DFT results

Formula  Case  Theory  net Bader charge of the copper atom in the ground state [e]  q$_{Bader}$(Cu) with the core hole (hole charge included) [e]
Cu(111) (clean surface)  surface Cu atom (bonded to 9 Cu, and to N of the adsorbate; 0.2 Å above the adsorbate-free surface's top heavy atom) beside intact adsorbed NMe3, surface concentration Γ = 1.14 nm⁻²  r2SCAN on r2SCAN+rVV10 geometries  0.15  0.65